{"compound": "Ga2O3", "space_group": "R3m, #160", "method": "HSEsol", "remark": "doubtful: it includes the strain energy of another functional's geometry", "energy relative to the C2/m structure [meV/atom]": 87.12}
{"compound": "AlNbO4", "space_group": "F-43m", "method": "LDA", "remark": "doubtful: it includes the strain energy of another functional's geometry", "energy relative to the C2/m structure [meV/atom]": 195.1}
{"compound": "MoAs2", "space_group": "Cmc21, #36", "method": "HSE06", "remark": "doubtful: it includes the strain energy of another functional's geometry", "energy relative to the C2/m structure [meV/atom]": 18.96}
{"compound": "AgBO2", "space_group": "C2/c, #15", "method": "HSE06", "remark": "doubtful: it includes the strain energy of another functional's geometry", "energy relative to the C2/m structure [meV/atom]": -2.92}
{"compound": "SiSSe", "space_group": "Ima2, #46", "method": "rev-vdW-DF2", "energy relative to the C2/m structure [meV/atom]": 3.06}
{"compound": "AgBiO2", "space_group": "R-3m", "method": "mBEEF", "energy relative to the C2/m structure [meV/atom]": 39.59}